DFT results

r2SCAN+rVV10 predicts that Na2NiC2 (space group P-3m1) has a theoretical band gap of 0.0 eV.
hybrid DFT (HSE06) gives LaTaN3 (space group Pbam) a theoretical band gap of 0.8 eV.
DFT-PBE gives Cu2SeS4 (space group C2) a theoretical band gap of 1.1 eV.
hybrid DFT (HSE06) predicts that CsNaSe (space group P4/nmm) has a theoretical band gap of 3.1 eV.